| Crystal | Symmetry | System | Method | Static dielectric constant κ |
|---|---|---|---|---|
| CaIn2SnO6 | R3 | +0.75% biaxial strain in the (10-10) plane | DFT-PBEsol | 12.4 |
| RbO2Cl | Cmcm | -0.5% biaxial strain in the (001) plane | DFT-r2SCAN | 5.5 |